DFT results

Crystal & Space group & Method & Number of 3d electrons per vanadium atom in filled states & Occupied V 3d band center relative to the Fermi level [eV] & Number of 3d electrons per iron atom in filled states & Occupied Fe 3d band center relative to the Fermi level [eV] & Number of 5d electrons per platinum atom in filled states & Occupied Pt 5d band center relative to the Fermi level [eV] \\
\hline
V$_3$FePt$_{12}$ & P4/mmm & r2SCAN & 3.7 & -2.22 & 6.3 & -4.33 & 8.9 & -3.85 \\